Simulation summary

Compound  Space group  Case  Method  Remark  Result
Lu5NiPb3  P63/mcm  -  r²SCAN+rVV10  -  magnetization M 0.00 μB/atom
(11-2) Cu2CdSiSe3S surface  No. 8  -  r²SCAN+rVV10  -  surface energy 0.60 J m⁻²
Y5Bi4Te  No. 87  -  r²SCAN+rVV10  -  mass density 7.61 g/cm³; signed distance to the hull of all other phases (positive above) 1 meV atom⁻¹; cohesive energy of the solid 4.69 eV per atom; DOS(EF) 0.23 per eV per atom
LiYGe  No. 189  -  DFT (PBEsol)  -  mass density 4.71 g/cm³; signed distance to the hull of all other phases (positive above) -76 meV atom⁻¹; DOS(EF) 0.07 per eV per atom
(110) Ba2CuScO4 surface  No. 123  -  r²SCAN+U+rVV10  -  surface energy 1.06 J m⁻²
Cs3EuCu4(SO4)8  No. 1  -  r²SCAN+U  -  maximum local moment m_max 6.81 Bohr magnetons; saturation magnetization 0.24 T
(NO2)8Au(AsF6)7F6  No. 2  -  r²SCAN+rVV10  -  V/N 12.1 A^3/atom
(0001) HoSbTe3 surface  No. 160  -  r²SCAN+rVV10  may be polar  surface energy 0.25 J m⁻²
CdZnSi2P4  I-4  -  r²SCAN with spin-orbit coupling  -  overall single-axis fraction of the VBM spin texture (r2SCAN) 50 %; CBM spin splitting (r2SCAN) 0.000 meV; linear-in-k spin-splitting parameter of the conduction band edge from r²SCAN 0.05 eV Å; r2SCAN Rashba fraction of the CBM spin texture 0.00 %; uniaxial spin fraction at the CB edge (r2SCAN) 50 %; r²SCAN-calculated overall uniaxial share of spin polarisation at the conduction band edge 50 %
AgMg2GaTe4  No. 121  vanadium incorporated on the Ga sublattice  the study of a defect (r²SCAN+rVV10, against HSE06's band edges)  -  defect formation energy E_f (EF at midgap, most favorable chemical potentials) 0.91 eV
Ag8HgCd15Al8S32  I-4  -  r²SCANh  -  E_form -0.88 eV per atom
ZrVMo  No. 74  -  r2SCAN meta-GGA  -  magnetization M 0.00 μB/atom